Simulation summary

With r2SCAN on r2SCAN+rVV10 geometries, we obtain for an O atom (in C4H10AlO; bonded to C and Al) of reacted AlMe2(OiPr) (split into C4H10AlClO (with Cl from the slab, with no bond to the surface) and CH3 (on Ge)) on Si0.5Ge0.5(100)-(2×1) with the dangling bond of every dimer atom saturated by one Cl (coverage 0.82 per nm²) (remark: one random arrangement of the alloy; other products may be lower) a Bader atomic charge q(O) in the electronic ground state of -1.41 e, a Q_Bader of O (final state, incl. core-hole charge) of -0.78 e and a Bader electrons gained by the adsorbate upon core-hole creation (overestimates the charge transfer) of 0.19. Calculations on a Si atom (in ClHSi; bonded to H and Cl, and to 3 Co of the surface) of reacted SiH3Cl (split into ClH2Si (on Co) and H (on Co)) on clean Co(0001) (coverage 1.19 per nm²) with PBEsol ΔSCF on r2SCAN+rVV10 geometries (remark: its lab check passed, but had no case like this; other products may be lower) yield an EB(Si 2p3/2) (EF = 0, calibrated to one experimental line) of 100.35 eV. With rev-vdW-DF2, we obtain for the band of the in-plane vibration of H bonded to three Ru (the higher in wavenumber of 2 such; one mode per cell) at the reacting site after the step Pt(MeCp)Me3 → C9H15Pt* + H* (Pt(MeCp)Me3 dissociates at a C-H bond of the ring's methyl) on Ru(0001)-(2×2)-O (hcp hollow, 1/4 ML) (1.0 nm² cell) (remark: such values missed their lab check in r2SCAN+rVV10; the product may have lower forms) a harmonic frequency of 837 cm^-1. With optB86b-vdW, we obtain for a bilayer of PtSSe (Se-Pt-S from the bottom) on PtSe2 in AbC BaC stacking (sites lettered from the bottom, anions in capitals, strained to a common lattice) (remark: not checked against measurements) a ΔV (top vacuum − bottom vacuum) of -780.1 mV, an interlayer shear mode frequency in the rigid-layer approximation of 18.5 cm^-1 and a rigid-layer breathing mode frequency of 27.1 cm^-1. With HSE06, we obtain for interstitial O near the interface of SiO2 on the polar faces of Al0.25Ga0.75N (2.4 Å into the Al0.25Ga0.75N from interface 2, the N face, (000-1), of Al0.25Ga0.75N against SiO2, bonded to 2 Al + 2 Ga at charge +2, bonded to 2 Al + 1 Ga at charge -2, Fermi level at the VBM of Al0.25Ga0.75N, against O2 molecules) (remark: one site in one model; includes a wider rearrangement of the stack; not converged with the cell's size; an unsure charge correction; not checked against measurements) an E_f (q = -2) of 5.43 eV. With r2SCAN+rVV10, we obtain for an individual Ti atom on the (110) surface of Nb (remark: functionals disagree on its spin) a closest Nb separation at the diffusion saddle point (lowest-barrier hop) of 2.56 angstrom, a height above the topmost atom of the clean surface at the saddle point of the lowest-barrier hop of 1.99 angstrom, a Bader charge at the saddle point of the lowest-barrier hop of 0.45 e and an adatom local spin magnetic moment, magnitude, by Hirshfeld analysis at the saddle of the minimum-barrier hop of 1.64 Bohr magnetons. With r²SCAN, we obtain for gallium on the silicon sublattice at the C-core 90° Shockley partial dislocation in carborundum in F-43m (Burgers vector 1/6⟨112⟩, line along ⟨110⟩, glide plane (111), core structure: glide set, with the double-period reconstruction, one defect per 12.3 Å of line) (remark: not checked against measurements) a 0/-1 charge-state transition energy in the bulk crystal, away from the dislocation, referenced to the bulk valence band edge of 0.17 eV. Calculations on an O atom (bonded to 2 In and 2 Zn at 1.89 to 2.21 Å) in amorphous In-Zn-O with In:Zn = 2:1 (defect-free, quenched sample 6) with r2SCAN with semicore states (remark: such values missed their lab check; a learned potential made the glass) yield a C_Q(¹⁷O) of 2.56 MHz. Calculations on nitrogen substituting for oxygen near the interface of amorphous Al2O3 on amorphous InGa3Zn2O8 (0.2 Å into the amorphous InGa3Zn2O8 from interface 1) with TASK (remark: one site in one model; the glass itself may hold the carrier; a nearby site is lower; a lower state of another sort isn't counted; includes a wider rearrangement of the stack; an unsure charge correction; the same calculation in HSE06 missed its lab check) yield an Et − Ev (+4/+3), a-InGa3Zn2O8 of 0.43 eV. With rev-vdW-DF2, we obtain for an ordered monolayer of the carboxylic acid C12H25NO2 (R-COOH → RCOO* + H*, R = 11-aminoundecyl, H* on a surface anion) on pristine (110) surface of rutile TiO2 (5.23 molecules per nm², 2 per cell) (remark: not checked against measurements; sensitive to the slab's thickness; not every molecule is bonded to the surface; protons moved, so the layer isn't quite the equation's product) a monolayer formation energy per molecule from the uncoated substrate and the vapor (negative values favorable) of -2.31 eV and a reaction energy per unit area relative to the uncoated surface and gas-phase molecules (negative = favorable) of -12.1 eV/nm². With r2SCAN ΔSCF, we obtain for a Zn atom (neighbours O at 1.83, 1.86 and 1.95 Å; nearest metal Zn at 2.95 Å; 2.75 Å from the defect) at interstitial H (charge +1; as a hydroxyl; nearest metals Zn at 2.2 Å, Zn at 2.3 Å, Zn at 2.5 Å, Zn at 2.8 Å and Zn at 2.9 Å) in amorphous In-Zn-O with In:Zn = 1:5 (remark: not checked against measurements; a learned potential made the glass; without the cell's charged background, about 0.2 eV higher per unit of positive charge) a Zn 2p core-level shift (CLS) from the mean Zn binding energy in the pristine film of 0.85 eV. Calculations on a Si dangling bond (three O back bonds) near the SiO2/Si(001) interface (model 3) (3.6 Å into the amorphous SiO2 from interface 2, total charge 0, reaction: Si-H + H2O → Si-OH + H2) with HISS (remark: one path at one site in one model; an end point may not be fully relaxed; not checked against measurements) yield a relative energy of the initial configuration (zero: neutral passivated defect alone + gaseous H2O) of -0.17 eV, an energy of the activated complex (ref. charge-neutral passivated site alone and free H2O) of 1.52 eV and a ΔE of the final state (reference: passivated site alone at q = 0 and free H2O) of -0.81 eV. Calculations on an H atom (of a hydroxyl; nearest O at 1.027 and 1.48 Å; its O has Ga at 1.86 Å (which has 4 O), In at 2.21 Å (6 O)) at interstitial H (charge -1; as a hydroxyl; nearest metals Ga at 2.3 Å, Zn at 2.6 Å, In at 2.7 Å, Ga at 2.7 Å and Ga at 3.0 Å) in non-crystalline In–Ga–Zn oxide with [In]:[Ga]:[Zn] = 3:2:1 with HSE06 on r2SCAN geometries (remark: such values missed their lab check, which had only other elements; a learned potential made the glass; it may ionize in a larger cell; metals trap two of the electrons, and in HSE06 such forms are almost never as stable as charge +1) yield a nuclear quadrupole coupling constant C_Q of ²H of 0.139 MHz and an electric field gradient asymmetry parameter of 0.10. With r²SCAN, we obtain for Sb on Si's site in Si2N2O in Cmc21 (net spin 0 μB at charge +1 and 1 μB at charge 0) (remark: such energies were too low in their lab check) a vertical emission energy for radiative electron capture at charge state +1 of 1.60 eV, a vertical absorption energy for exciting an electron from the defect at charge 0 to the conduction band of 4.87 eV, a vertical PL energy, valence band hole captured by the defect at q = 0 of 0.76 eV and a vertical excitation energy from the VBM to the defect level, initial charge state +1 of 4.03 eV. Calculations on Ga_B at the (111) CTB in boron monophosphide in F-43m (a rotation twin, charge 0) with HSE06 on r2SCAN geometries (VASP) (remark: not checked against measurements) yield a segregation energy at the site closest to the fault plane (negative = bound) of -0.117 eV. Calculations on a surface O atom (bonded to 3 Zr, and to Hf of the adsorbate; 0.6 Å below the adsorbate-free surface's top heavy atom) beside intact adsorbed HfI4 on hydroxylated (-111) face of monoclinic-phase ZrO2 bearing 4.5 bridging OH groups per square nanometer (coverage 0.75 per nm²) with HSE06 ΔSCF on r2SCAN+rVV10 geometries (remark: its lab check passed, but had no case like this; a bond of the surface opens) yield an EB(O 1s) (adsorbate-free surface E_vac = 0, calibrated to one experimental line) of 534.94 eV and an EB(O 1s) − EB(substrate O 1s) of 0.31 eV. Calculations on an N atom (in C6H20AlN3; bonded to H, 2 C and Al; donating an H bond to O; N-C 1.48 to 1.49 Å, N-Al 1.98 Å) of reacted Al(NMe2)3 (turned into C6H20AlN3 (with H2 from the slab, on O)) on hydroxylated α-quartz SiO2(0001) (9.7 geminal OH/nm²) (coverage 0.70 per nm²) with PBEsol ΔSCF on r2SCAN+rVV10 geometries (remark: not checked against measurements; other products may be lower) yield a binding-energy shift of the N 1s photoelectron peak relative to N attached to 2 C and one Al in gaseous tris(dimethylamino)alane of 3.50 eV. Calculations on beryllium telluride in F-43m (in shear on (111) along [1-10], other stresses relaxed) with r²SCAN (remark: not checked against measurements) yield an engineering shear strain γ at the ideal shear strength of 38.5 %. With r²SCAN, we obtain for GB diffusion of S in bcc Mo (along the Σ5(310)[001] STGB) (remark: this method missed its lab check) an E_segr vs the solute in its ground-state site in bulk Mo (<0 = bound) of -2.25 eV. Calculations on the reaction AlH(CH3)2* → Al(CH3)2* + H* on Al-terminated γ-TiAl(110) precovered with 7.3 Br per nm² (1.37 nm² cell) with rev-vdW-DF2 (remark: this method missed its lab check on clean surfaces' barriers; the layer has a lower arrangement that the search missed; the barrier may be too high, as the path starts above the reactants' lowest state; the saddle has no imaginary mode on a rigid slab; the surface itself rearranges; may include a further rebuilding of the surface; any barrier to entering the layer is left out) yield a transition-state energy referenced to the vapor-phase reactant of -0.62 eV. With harmonic transition-state theory on r2SCAN+rVV10//rev-vdW-DF2, we obtain for cleavage of hydrogen from surface-bound N(CH3)2, with CH3NCH2 and H both staying adsorbed, on Mo5Si3(110) terminated by silicon (remark: the same calculation in rev-vdW-DF2 missed its lab check on barriers) a log10 k_fwd (s⁻¹) at 200 °C of -1.1, a log10 k_fwd (s⁻¹) at 300 °C of 1.4, a log10 k_fwd (s⁻¹) at 400 °C of 3.2 and a log10 of the reverse reaction rate per site in s⁻¹ at unit coverages and 300 °C of -1.8. Calculations on thermal ALD of Ni on Ni(111) from Ni(EtCp)2, then O2, then H2 (doses: 10 Pa for 2 s then 100 Pa for 10 s then 100 Pa for 10 s, with 5 s purges) with a mean-field microkinetic model on optB88-vdW//rev-vdW-DF2 (worse than guessing on published processes) (remark: this model missed its lab check; the model has no sink for the precursor's carbon, so any that stays limits growth; self-limited growth) yield a net Ni growth per cycle at 200 °C of 1.8 atoms/nm², a net Ni growth per cycle at 300 °C of 1.8 atoms/nm² and a net Ni growth per cycle at 400 °C of 1.8 atoms/nm². Calculations on a Cl atom (in Cl5Si2; bonded to Si, and to Al of the surface) of reacted Si2Cl6 (split into Cl5Si2 (on Al) and Cl (on Al)) on bare Al(111) (coverage 0.91 per nm²) with r2SCAN on r2SCAN+rVV10 geometries (remark: other products may be lower) yield a Bader atomic charge q(Cl) in the electronic ground state of -0.80 e, a Q_Bader of Cl (final state, incl. core-hole charge) of -0.13 e and a Bader electrons gained by the adsorbate upon core-hole creation (overestimates the charge transfer) of 0.47. Calculations on Mn diffusion along the Σ13 (431)[-111] symmetric tilt grain boundary in fcc Cu with GGA-PBEsol (remark: the same calculation in r2SCAN missed its lab check; may depend on the cell's width) yield an activation energy in the easiest direction minus the bulk value of -0.41 eV and an activation enthalpy of s·δ·Dgb relative to volume diffusion, lowest-energy direction of -0.69 eV. With harmonic transition-state theory on RPBE//rev-vdW-DF2, we obtain for the reaction SiH3CH3* → CH3* + SiH3* on the Ni/Si termination of NiSi(111) precovered by Cl at 6.9 per nm² (1.16 nm² cell) (remark: the barrier may be too high, as the path starts above the reactants' lowest state; the saddle has no imaginary mode on a rigid slab; the layer rearranges into a higher form than its reference, and a lower one may exist) a base-10 logarithm of the reaction probability per incident gas molecule at 300 °C, if not blocked by the layer of -31.4. With optB88-vdW//rev-vdW-DF2, we obtain for the reaction HCO* → CO* + H* on Rh(100) (remark: not checked against measurements) an energy of reaction with all species adsorbed separately of -0.65 eV. With PBEsol on HSE06 geometries, we obtain for a fluorine dopant on an oxygen site complexed with a titanium dopant on a hafnium site (FO–TiHf) in ordered Hf0.5Zr0.5O2 in Pc (polar orthorhombic phase, Hf and Zr in alternate (001) planes, charge -1, spin 1, on the O site with 2 Hf and 1 Zr at a mean 2.11 Å, about C1 symmetry, nucleus: Ti with 6 O at 2.16 to 2.40 Å and 1 F at 2.19 Å, part of the defect and with the most spin) (remark: transition-metal guests' couplings missed their lab check; the orbital term is left out, and may be large) a ⁴⁷Ti anisotropic hyperfine coupling b (A∥ = a + 2b) of -2.39 MHz. Calculations on (V_O + H) near the interface of polar-oriented GaN with overlying SiO2 (5.8 Å into the amorphous SiO2 from interface 1, the Ga face, (0001), of GaN against SiO2) with HSE06 (remark: one site in one model; includes a wider rearrangement of the stack; not checked against measurements) yield an energy released on binding a free H atom, with the defect in charge state +1 both before and after of 4.16 eV. With HSE06, we obtain for argon at an interstitial site (Ar_i) in ordered Sc0.125Al0.875N in Cm (an ordered alloy) (remark: the carriers may be the host's own; a lower state may be missing; the guest may have taken a host atom's site; the host's gap may be too narrow; not converged with the cell's size; this method missed its lab check) a transition level ε(0/+2) measured from the VBM of 1.81 eV and a transition level ε(0/+2) measured down from the CBM of 3.53 eV. With r2SCAN with HSE06 band edges, we obtain for a sodium dopant on a barium site (NaBa) in rhombohedral barium titanium oxide in R3m (with the pure elements as reservoirs) (remark: not checked against measurements) a formation energy with the Fermi level at midgap of 3.84 eV and a favored charge state for the Fermi level at the gap center of -1 e. Calculations on an O atom (bonded to H and O, and to Hf of the surface; donating an H bond to F) of intact adsorbed H2O2 on fluorinated monoclinic HfO2(-111), with 18.3 F per nm² (coverage 0.76 per nm²) with PBEsol ΔSCF on r2SCAN+rVV10 geometries (remark: its lab check passed, but had no case like this; the surface is metastable, as it has a lower form; a bond of the surface opens; less sure, as electrons probably drifted into a level that the hole pulls down) yield an EB(O 1s) (adsorbate-free surface E_vac = 0, calibrated to one experimental line) of 541.46 eV and an EB(O 1s) − EB(substrate O 1s) of 3.63 eV. With HSE06, we obtain for a Si dangling bond (backed by three Si, a centre of the Pb family) with added SH near the interface of Si4O5N2/Si(001) interface (0.9 Å into the Si from interface 1) (remark: one site in one model; the passivant also bonds to other atoms) a net spin magnetic moment in charge state +1 of 1 Bohr magnetons and a largest Hirshfeld-projected spin on any one atom, an Si atom, charge state +1 of 0.16 Bohr magnetons.